With HSE06, we obtain for In5As4Sb (I-4m2) (remark: doubtful: the gap is so narrow that the bands may be inverted) a hole effective mass mh* harmonically averaged over directions of 0.042 m₀.